DFT results

[r2SCAN+rVV10] ZrO₂ (amorphous), one Ne atom, site of lowest insertion energy in one supercell, nearest atom of the unperturbed glass 2.28 Å from its center, tightest contact Ne–O 2.48 Å (remark: not checked against measurements; a learned potential made the glass): dissolution energy (referenced to the free gas, negative if favorable) = 0.29 eV, ZPE correction to E_sol = 0.03 eV
[r2SCAN meta-GGA] Re (No. 194), substitutional Ag atom (remark: not checked against measurements): E_sol(Ag) vs. bulk Ag = 1.80 eV
[PBEsol on r2SCAN geometries] Al₂Cu (No. 140), W substituting for Al (remark: not checked against measurements): W impurity formation energy, referenced to bulk W and bulk Al = 1.36 eV
[r2SCAN meta-GGA] TaTiN₂ (No. 141), Ni substituting for Ta, ordered phase of the alloy (remark: not checked against measurements): Ni impurity formation energy, referenced to bulk Ni and bulk Ta = 1.56 eV
[r2SCAN on r2SCAN+rVV10 geometries] fluorosilicate glass (SiOF) with 7 atomic percent fluorine (model composition Si₃₆F₈O₆₈), one Ne atom, site of lowest insertion energy in one supercell, nearest atom of the unperturbed glass 3.03 Å from its center, tightest contact Ne–F 3.03 Å (remark: not checked against measurements; the glass is a bond-switching model): dissolution energy (referenced to the free gas, negative if favorable) = -0.06 eV
[r2SCAN meta-GGA] Al3Sc (Pm-3m), B trapped at a vacancy of Al, B next to 4 Al and 4 Sc, including the vacancy's formation, B taken from B2H6 with release of H2, removed Al referred to the pure element (remark: not checked against measurements): heat of solution without zero-point correction = 2.43 eV, zero-point-corrected energy of solution ΔE_sol = 2.04 eV
[r2SCAN on r2SCAN+rVV10 geometries] Al₂SiO₅ (amorphous), one H2O molecule, site of lowest insertion energy in one supercell, nearest atom of the unperturbed glass 2.35 Å from its center, tightest contact H–O 1.55 Å (remark: not checked against measurements; a learned potential made the glass; for the intact gas, which may also react with the glass): dissolution energy (referenced to the free gas, negative if favorable) = -1.00 eV
[PBEsol on r2SCAN geometries] TiN (No. 225), Na interstitial (remark: not checked against measurements): E_sol(Na) vs. bulk Na = 10.10 eV